Calculated properties

Nb$_{4}$FeOs$_{3}$Sb$_{4}$ (space group P$\bar{4}$3m), (110) surface plane, spin-paired calculation by DFT (r2SCAN) => work function 4.08 eV
Pt$_{4}$Si (space group Cmmm), (111) surface plane by DFT-LDA => work function 5.47 eV